Simulation summary

With transition-state theory on rev-vdW-DF2//r²SCAN+rVV10, we obtain for the reaction [C2H3O2]* + Mo(PhEt)2 → [C2H3O2]Mo(PhEt)* + PhEt (Mo(PhEt)2 = bis(ethylbenzene)molybdenum) at a full inhibitor layer of acetic acid (bound by AcOH + OH* → C2H3O2* + H2O; 3.4 per nm²) on a-SiO2 (4.1 OH/nm²) (1.45 nm² cell, gas at 10 Pa) (remark: not checked against measurements; from a constrained structure, not a true saddle; one patch of a glass that a learned potential made; the slab has a lower form; with estimated vibrations) a Arrhenius activation energy of the reaction from the adsorbed state (250 °C) of 2.05 eV, a log10 of the rate constant of the reaction from the adsorbed state in s⁻¹ (250 °C) of -7.0, a log10 of the reverse rate constant in s⁻¹ (250 °C) of 3.9 and a log10 of the reaction probability per collision (250 °C) of -21.2.